Calculated properties

With r²SCAN, we obtain for Mo substituting for Ru at the coincidence interface of RuAl(110) with Si-terminated 3C-SiC(111) (substituting on the most compressed Ru site, one solute atom per 1.64 nm², matched at 13:20 surface cells, rotated by 16.1°, SiC strained by 0.8% and -1.3%) (remark: not checked against measurements; an idealized interface, with no sites tried inside the SiC; the host has moments that may be an artifact) a ΔE_seg from a substitutional site in bulk RuAl (negative = attractive) of 0.24 eV.